Calculated properties

formula	space group	system	method	remark	result
SiBCN (amorphous, 8 at% H, model formula Si28B24N54C8H10)	-	one N2 molecule, at one cell's bottleneck, in a ring of 3 Si, 4 B, 1 C and 6 N atoms, centred 1.4 Å from the nearest atom of the undisturbed glass, closest contact N to H 1.91 Å	r2SCAN+rVV10	not checked against measurements; the glass is a bond-switching model; for the intact gas, which may also react with the glass	permeation barrier (highest point on the lowest-barrier path through the glass, relative to the free gas) 1.96 eV; diffusion energy barrier ΔE_diff (top of the easiest pathway through the glass, with the lowest-energy site as zero) 2.34 eV; ZPE correction to the activation energy of permeation 0.07 eV
Pb2ZrTiO6	R3m	interstitial aluminum atom (Al_i), at the chemical-potential limit giving the lowest formation energy, Δμ(Al) = -4.53 eV (elemental reference)	r2SCAN with HSE06 band edges	not converged with the cell's size; a lower state may be missing; not checked against measurements	formation energy (charge +1, Fermi level at VBM) 2.69 eV